Calculated properties

N12 predicts that Y6C2N (C2/m, #12) (+3% biaxial strain in the (010) plane) has an electronic density of states near the Fermi level (within about 0.2 eV) of 0.871 states/eV per atom. r2SCAN predicts that Mn2PtPdNi2 (P4/mmm, #123) has an electronic density of states near the Fermi level (within about 0.2 eV) of 0.558 states/eV per atom, a spin polarization around the Fermi energy of -44.01 %, a largest atomic spin magnetic moment of 3.963 μB and a local orbital moment on the most magnetic species of 0.010 μB.